Calculated properties

pristine (101̄0) face of AlN, ordered monolayer of the phosphonic acid C12H27O3P (R-PO(OH)2 → RPO3H* + H*, R = dodecyl, H* on a surface anion), coverage 2.59 molecules nm⁻², 2 per surface cell
functional: r2SCAN+rVV10 on rev-vdW-DF2 geometries
remark: this kind of calculation missed its lab check; such changes were mostly too negative; protons moved, so the layer isn't quite the equation's product
change in work function after coating, taken as the vacuum-level step with band bending neglected: 1.23 eV

single adatom of Mo on Al(111) with one quarter of its top-layer sites taken by Ga
functional: transition-state theory on r2SCAN+rVV10
remark: not checked against measurements; the adatom is metastable, as it's lower once it enters or rearranges the surface; functionals disagree on its spin; the added element's arrangement is assumed; the prefactor is assumed, and may be tenfold off; only a scale, as the barrier is under 3 kT
kex per path, adatom ↔ surface atom (T = 25 °C): 2.8e+11 s⁻¹
kex per path, adatom ↔ surface atom (T = 100 °C): 4.8e+11 s⁻¹
kex per path, adatom ↔ surface atom (T = 250 °C): 9e+11 s⁻¹
kex per path, adatom ↔ surface atom (T = 400 °C): 1.3e+12 s⁻¹

Si nitride Si-N scission by HF (SiF₃-NHSiH₃ cluster, aqueous phase), 2 added explicit waters, c(etchant) = 1 mol/L, along the associative path
functional: ωB97M-V/SMD//B3LYP-D4
remark: this method missed its lab check; no saddle was found, so a constrained structure stands in for it
Gibbs free energy of the fourth transition state (Si-N bond cleavage) relative to the separated reactants at 25 °C: -5.8 kJ mol⁻¹

Me-amd adsorbed on Ru(10-15) precovered with 13.3 O per nm², 1.35 nm² cell, Me-amd: N,N'-dimethylacetamidinate
functional: r2SCAN+rVV10//rev-vdW-DF2
remark: the same calculation in rev-vdW-DF2 missed its lab check on clean surfaces; the layer rearranges into a higher form than its reference, and a lower one may exist; the search may have missed a lower arrangement of the layer
formation energy relative to CH₄(g), NH₃(g) and H₂(g): 3.22 eV
change in adsorbate binding energy from the clean surface (positive = weakened, negative = strengthened): 0.99 eV

polar orthorhombic (Pca21) HfO₂ with Mg on 3.12% of the cation sites and compensating vacancies on 1.56% of the O sites, εxx = εyy = +2% referred to the polar phase's (001) plane, this phase's own lowest-energy orientation, one SQS realization, Hf₃₁MgO₆₃
functional: GGA-PBEsol
remark: not checked against measurements
energy referenced to the polar Pca21 film: -14.2 meV per formula unit

Ru at the Σ7(111) twist GB in fcc Cu, solute at its minimum-energy site, area per solute 1.16 nm²
functional: r²SCAN
smallest Ru-Cu spacing around the Ru solute: 2.55 Å
Ru solute charge from Bader analysis: -0.24 e
Hirshfeld spin moment of the Ru solute: 0.00 Bohr magnetons
atomic volume of the Ru solute (Voronoi): 11.9 Å³

amorphous In-Ga-Zn oxide (In:Ga:Zn = 1:1:2), Ga atom (bonded to 4 O; 3.24 Å from the defect) at an O vacancy holding one H (charge +1; as H on metal; the missing O was bonded to 1 Ga and 2 Zn; nearest metals Ga at 1.9 Å, Zn at 1.9 Å, Zn at 2.5 Å, Ga at 3.3 Å and Zn at 3.4 Å)
functional: r²SCAN
remark: not checked against measurements; a learned potential made the glass; without the cell's charged background, about 0.2 eV higher per unit of positive charge; with the core hole its sign may differ
initial-state Ga 1s core-level binding energy shift relative to the Ga average in the defect-free film: 0.14 eV
initial-state Ga 1s core-level shift (CLS) from the same atom's binding energy in the pristine structure: 0.14 eV

the aqueous reaction NH2OH + SiH2(OH)(GeH3) → SiH2(OH)(ONH2) + GeH4, undissociated molecules at 1 mol/L in pure water, no explicit solvent
functional: r2SCAN-D4/SMD//B3LYP-D4
remark: checked against only a few measurements
reaction free energy at 25 °C: -87.1 kJ mol⁻¹

monoclinic ZrO2 (P21/c), C on O's site next to Mg on Zr's site, charge +1, spin 1/2, on the O site with 3 Zr at a mean 2.09 Å, about C1 symmetry, nucleus: C with 2 O at 1.36 to 1.40 Å, 1 Mg at 2.10 Å and 1 Zr at 2.36 Å, part of the defect and with the most spin
functional: DD-PBE0 on HSE06 geometries
remark: this charge is never the stable one
A_iso(¹³C): 68.0 MHz
b(¹³C) (where A∥ = a + 2b): 61.4 MHz
spin density integrated over the atom's Voronoi cell: 0.530 electrons

Ge(100)-(2×1), with one H on each dimer atom, band of the symmetric N-C stretch of CH3 bonded to N (one mode per cell) at the reacting site after the step Ge-H* + SiMe3(NMe2) → Ge-NMe2* + SiHMe3, 1.3 nm² cell
functional: r2SCAN+rVV10
remark: the product may have lower forms
average interatomic distance in the bonds that stretch: 1.453 Å
Cartesian harmonic force constant k coupling the two atoms along their bond: 20.1 eV/Å²
contribution of the assigned motion to the band: 80 %

Y-for-Hf substitution in the TiN(001)/a-HfO₂/TiN(001) stack, interface #1, 2.4 Å from the electrode's outermost atomic layer, first shell of 1 N and 5 O, 8.6×10¹³/cm²
functional: LAK
remark: one site in one model
Bader electron transfer from the defect to the electrode: -0.36
net Bader charge of the Y atom: 2.21 e

α-cristobalite SiO₂(101) with 4.9 Si-H groups per nm², surface Si atom (bonded to 3 O, and to O of the adsorbate; 0.1 Å below the adsorbate-free surface's top heavy atom; one of 2 alike) beside reacted O3 (split into OH (with H from the slab, on Si) and HO2 (with H from the slab, on Si)), at a coverage of 0.61/nm²
functional: r2SCAN on r2SCAN+rVV10 geometries
remark: other products may be lower
Bader charge on Si in the ground state: 3.22 e
net Bader charge of the core-ionized silicon atom, core-hole charge included: 3.47 e
range (max − min) of Si 2p3/2 shifts over like atoms in the initial-state approximation: 0.17 eV

bulk CdTe (F-43m) in which 6.25% of the tellurium sites are occupied by iodine (impurity density 9.0×10²⁰ cm⁻³), periodic doping, neutral charge state, lattice vectors held at pristine r2SCAN+rVV10 values, SOC off
functional: LAK on r2SCAN geometries
remark: not checked against measurements
number of delocalised electrons contributed per dopant: 1

amorphous Al₂O₃ with 7.2 × 10¹⁴ F atoms/cm², etch step *AlF + *O + HF(g) + HF(g) → *AlF-F + *O-H + HF(g) (HF splitting its H-F bond over AlF and O, with a second HF as the proton's relay), site with one Al atom bonded in the initial state to F at 1.78 Å and to O at 1.80, 1.88, 1.88 and 1.88 Å, surface supercell of 1.11 nm²
functional: transition-state theory on r2SCAN+rVV10
remark: not checked against measurements; a higher saddle may lie on the way; a lower path may exist; one patch of a glass that a learned potential made; one site of one small amorphous model; the products lie above the transition state; the surface is metastable, as it has a lower form
log10 of the elementary-step rate constant in s⁻¹ from the adsorbed state at T = 25 °C: 4.2
log10 of the elementary-step rate constant in s⁻¹ from the adsorbed state at T = 250 °C: 7.8
log10 of the elementary-step rate constant in s⁻¹ from the adsorbed state at T = 600 °C: 9.7

α-GaN, Fe_{Ga}–Cd_{Ga}, charge -1, spin 5/2, about Cs symmetry, nucleus: Ga with 4 N at 1.94 to 1.95 Å, 3.19 Å from the atom with the most spin, mean of 2 alike
functional: r2SCAN on HSE06 geometries
⁶⁹Ga quadrupolar coupling constant CQ: -2.29 MHz
spin density integrated over the atom's Voronoi cell: 0.010 electrons

the gas-phase ligand exchange NiH(tmeda)Cl + AlH3 → NiH2(tmeda) + AlH2Cl, tmeda: tetramethylethylenediamine
functional: collision-limit rate theory on r2SCAN-D4//ωB97X-D3(BJ)
remark: not checked against measurements; no saddle was found, and the real rate may be far lower; a ground state's spin is unsure; needs a change of spin, so may be far slower; the pair may be trapped as a complex
common logarithm of an upper bound on the second-order rate constant in cm³/molecule/s (100 °C, triplet reaction path, infinite-pressure limit): -9.4
common logarithm of an upper bound on the second-order rate constant in cm³/molecule/s (200 °C, triplet reaction path, infinite-pressure limit): -9.3
common logarithm of an upper bound on the second-order rate constant in cm³/molecule/s (300 °C, triplet reaction path, infinite-pressure limit): -9.3
common logarithm of an upper bound on the second-order rate constant in cm³/molecule/s (400 °C, triplet reaction path, infinite-pressure limit): -9.2